Calculations on Si: the Si(001) surface with 1 C, 2 Si and 2 H added, structure 4456b7 with r²SCAN yield an energy referenced to the starting point of -3.53 eV.